DFT results

Crystal & Space group & System & Functional & Remark & Result \\
\hline
monoclinic W2P3 & C2/m & - & PBEsol & - & density of states within about 0.2 eV of the Fermi level 0.330 states/eV per atom \\
tetragonal Nb5CoSi2 & P-4m2 & - & PBEsol & - & density of states within about 0.2 eV of the Fermi level 0.694 states/eV per atom; shear modulus (Hill average) 83.50 GPa; Young's modulus (Hill average) 220.0 GPa; elastic constant C11 339.2 GPa; elastic constant C12 130.5 GPa; elastic constant C13 117.0 GPa \\
tetragonal SmAsSe & P4/nmm & -1.2% isotropic strain within the (001) plane & PBEsol & - & volume 22.1 Å³/atom \\
orthorhombic NbIr2Co & Cmcm & - & vdW-DF-C09 & - & density of states within about 0.2 eV of the Fermi level 0.546 states/eV per atom \\
rhombohedral Ga5Al3N4As4 & R3m & - & SevenNet-0 (machine-learned potential) & without LO-TO splitting & highest zone-center phonon 590 cm-1 \\
rhombohedral MgZr2Pt4Zn & R-3m & - & PBEsol & without LO-TO splitting & highest zone-center phonon 286 cm-1 \\
Ti4NbW3Cu4 & Pmm2 & - & PBEsol & - & density of states within about 0.4 eV of the Fermi level 0.664 states/eV per atom; energy relative to the I4mm order 2.040 meV/atom \\
tetragonal CoPt2Pd2 & I4/mmm & - & PBEsol+DMFT & - & largest lasting moment of a d shell in the paramagnet 1.374 μB; largest instantaneous moment of a d shell 1.841 μB; mass enhancement of the quasiparticles 2.090 \\
tetragonal CaCoFeGe2 & I-4m2 & at the lattice parameters of CaIrFeGe2 & PBEsol & - & mean distance to the nearest neighbour 2.508 Å; mean distance from the Co site to its 4 nearest neighbours 2.334 Å \\
triclinic H2InCl5 & P1 & - & LDA & - & electron effective mass 0.86 m_e \\
rhombohedral Ba2AgAl & R3m & - & r2SCAN & - & volume 43.3 Å³/atom \\
HfMo2S8 & P-3m1 & - & r2SCAN+D3(BJ) & - & formation energy -0.66 eV/atom \\